Computed values

1. diamond cubic Si, substitutional In next to substitutional Sn, charge 0, spin 1/2, about C3v symmetry, nucleus: Si with 4 Si at 2.34 to 2.36 Å, 7.87 Å from the atom with the most spin, mean of 3 alike: DD-PBE0 on HSE06 geometries (remark: the isotropic part lacks core polarization) isotropic HFCC of ²⁹Si -4.75 MHz, ²⁹Si anisotropic hyperfine parameter b (with A∥ = a + 2b) -1.86 MHz